## cubic Ge (germanium) (space group Fd-3m), substitutional Bi on the Ge site at the (111) intrinsic stacking fault, q = 0, with its own carrier (heavy-doping limit), referenced to the same site in the bulk
r2SCAN (VASP) results
remark: not checked against measurements
site energy at 0.4 Å from the fault center (hexagonal stacking): -0.108 eV
site energy at 2.9 Å from the fault center (hexagonal stacking): -0.062 eV
site energy at 3.7 Å from the fault center (cubic stacking): -0.054 eV
site energy at 10.3 Å from the fault center (cubic stacking): -0.005 eV

## diamond cubic elemental silicon (space group Fd-3m), boron at an interstitial site, in the lowest-energy configuration along its migration path
HSE06 results
remark: the same calculation in r2SCAN missed its lab check
lowest eigenvalue of the elastic dipole tensor in charge state -1, with the Fermi level at the VBM (positive for lattice expansion): -6.9 eV
elastic dipole tensor, middle principal component, q = -1, E_F at VBM, positive if the defect expands the lattice: -6.6 eV
largest principal elastic dipole component, q = -1, Fermi level referenced to and set at the VBM (positive sign for lattice dilation): 15.5 eV

## near-interface Si dangling bond backed by three O, SiO2 on Si0.75Ge0.25(001) strained to Si, distance from interface 2 into the amorphous SiO2: 3.6 Å
TASK results
remark: one site in one model; the same calculation in HSE06 missed its lab check
effective correlation energy U for defect charge q = 0: 2.10 eV

## 4H-carborundum (space group P63mc), silicon on the carbon site complexed with chlorine on the carbon site, 4H polytype, charge state +1, point group Cs
PBEsol at r2SCAN's lattice results
remark: the structure may be metastable in r2SCAN
average distance between the defect Si atom and 4 neighboring Si atoms: 2.150 angstrom

## unsupported (111) nanosheet comprising 5 cationic layers of orthorhombic Pbcn-ZrO2, indexing cell 5.0 Å × 5.6 Å × 5.2 Å, H2O uptake of 2 per 48 Å² per side
PBEsol on r2SCAN+rVV10 geometries results
remark: not checked against measurements; the Pbcn crystal isn't quite a minimum; it may have no barrier to the lower form; only metastable
total energy referenced to the bulk monoclinic (P21/c) crystal and isolated H2O molecules at T = 0 K: 206.6 meV per cation

## alpha-aluminum(III) oxide, native oxygen interstitial complexed with silicon on the aluminum site, lowest-energy structure taken separately for each charge
HSE06 results
remark: not checked against measurements
defect level E(-1/-3) − E_v, hydrostatic strain with ΔV/V₀ = -1.5%: 7.543 eV
defect level E(-1/-3) − E_v, hydrostatic strain with ΔV/V₀ = +1.5%: 7.206 eV
CTL (-1/-3) referenced to the valence band edge, -2% in-plane biaxial strain on (001): 7.739 eV
CTL (-1/-3) referenced to the valence band edge, +2% in-plane biaxial strain on (001): 6.792 eV
(-1/-3) charge transition level above the VBM at -1% strain under uniaxial stress along [100], most favorable defect orientation: 7.474 eV
(-1/-3) charge transition level above the VBM at +1% strain under uniaxial stress along [100], most favorable defect orientation: 7.273 eV

## amorphous In-Zn-O with In:Zn = 1:3, O atom (bonded to 4 In; 3.14 Å from the defect) at an O vacancy (charge 0; the missing O was bonded to 2 In and 2 Zn; nearest metals Zn at 1.6 Å, Zn at 1.8 Å, In at 1.9 Å, In at 2.8 Å and Zn at 2.9 Å)
LAK on r2SCAN geometries results
remark: such values missed their lab check; a learned potential made the glass
NQCC C_Q for ¹⁷O: -1.75 MHz

## one N atom replacing one O atom in amorphous In-Ga-Zn oxide (In:Ga:Zn atomic ratio 1:2:1), where the host O atom was bonded to Ga at 1.84 and 1.93 Å, to In at 2.10 Å and to Zn at 2.30 Å
r2SCAN results
remark: a learned potential made the glass; not checked against measurements, and a related check on crystals missed; the RPA puts such levels lower in energy; one site in one model
(-/+) defect level below the bottom of the conduction band: 0.89 eV

## gas-phase dissociative ionization e⁻ + MgCl(NHMe) → Mg(NHMe)⁺ + Cl + 2 e⁻
PBE0-D3(BJ)//ωB97X-D3(BJ) results
remark: not checked against measurements
0 K thermochemical threshold energy: 11.82 eV

## gas-phase electron-impact dissociative ionization e + (COF)2 → OCFCO⁺ + F + 2e, parent molecule: oxalyl fluoride
PBE0-D3(BJ)//ωB97X-D3(BJ) results
0 K thermochemical threshold energy: 13.81 eV

## CHCHO(ads) → HCO(ads) + CH(ads) on Ru(10-15)
rev-vdW-DF2 results
remark: not checked against measurements
ΔE of reaction with adsorbates at infinite separation: -0.46 eV

## gas-phase reaction HfCp2Cl2 + H2O → HfCpCl2(OH) + CpH
r2SCAN-D4//PBE0-D3(BJ) results
remark: not checked against measurements; the barrier from the reactants' complex may be much higher
single-step enthalpy of the transition state relative to separated reactants at 298 K: 58.8 kJ/mol

## gas-phase dissociative ionization e⁻ + MoO2Cl(OMe) → MoOCl(OMe)⁺ + O + 2 e⁻
PBE0-D3(BJ)//ωB97X-D3(BJ) results
remark: not checked against measurements
0 K thermochemical threshold energy: 14.31 eV

## Cu (space group Fm-3m), Mg migration by the vacancy mechanism, path: the lowest for long-range travel, on Cu's site, paired with a vacancy of Cu
PBEsol results
diffusion energy barrier: 0.83 eV

## perovskite polymorph of CaHfO3, pseudomorphic (001) layer, equibiaxial strain -3%, crystal symmetry P21/m, pseudocubic axis convention a ≤ b
LDA results
remark: the same calculation in r2SCAN+rVV10 missed its lab check; r2SCAN+rVV10 missed a lab check of how strain shifts anatase's soft mode
wavenumber of the soft transverse optical phonon polarised along a: 206 1/cm
frequency of the soft mode polarized along b: 72 1/cm
ω_soft (E ∥ c): 107 1/cm
proportion of the ionic dielectric response along a arising from the soft phonon: 0.14
ratio of the soft-mode dielectric strength to the ionic permittivity along b: 0.29
fraction of the c-axis ionic permittivity due to the soft mode: 0.27

## W_Ta in a-Ru37Ta37N26, averaged over sites
PBEsol on r2SCAN geometries results
remark: not checked against measurements; a learned potential made the glass; only 2 sites gave a value; sites were chosen for an easy hop of the host's atom
energy barrier for hopping into an adjacent Ta vacancy: 1.62 eV